With VASP (r²SCAN) with the Fermi model, we obtain for 40 nm of Si with 4.6×10²⁰ cm⁻³ P on 1×10¹⁸ cm⁻³ In, after 0.0013 s at 1125 °C a R_s of 147 Ω/sq and an active surface doping concentration of 23.0 10¹⁹ cm⁻³.
Calculations on Si (top layer: 40 nm, P 4×10²⁰ cm⁻³, substrate: B 2×10¹⁸ cm⁻³, anneal: 0.001 s at 1200 °C) with our DFT code (PBEsol) yield a R_s of 129 Ω/sq and an active surface doping concentration of 32.5 10¹⁹ cm⁻³.
Calculations on Si (top layer: 32 nm, P 3.2×10²⁰ cm⁻³, substrate: Ga 5×10¹⁸ cm⁻³, anneal: 0.001 s at 1200 °C) with VASP (LDA) yield a R_s of 167 Ω/sq and an active surface doping concentration of 29.2 10¹⁹ cm⁻³.